{"formula": "PbSeS", "sg": "Pmn21", "xc": "PET-OMat-S (machine-learned potential)", "remark": "doubtful: the cell and its end members may not have kept one structure", "energy of mixing from PbSe2 and PbS2 in the Pnnm structure [meV/atom]": 10.57}